MoPI in P6_3mc, atomically thin sheet, 2 layers thick by r²SCAN -> electronic DOS in a window of about ±0.2 eV centered on the Fermi energy 0.484 states/eV per atom
Ir2Co in Immm by PBE -> electronic DOS in a window of about ±0.2 eV centered on the Fermi energy 1.113 states/eV per atom, average Fermi velocity 4.078 10⁵ m/s, degree of spin polarisation around E_F -5.29 %, max. atomic spin moment m_s 0.787 μB
TaC in P6_3/mmc by PBE -> electronic DOS in a window of about ±0.2 eV centered on the Fermi energy 0.430 states/eV per atom, average Fermi velocity 6.241 10⁵ m/s
PbTl2GeTe2 in R3m, atomically thin sheet, 1L by PBE+D3(BJ) -> electronic DOS in a window of about ±0.2 eV centered on the Fermi energy 0.062 states/eV per atom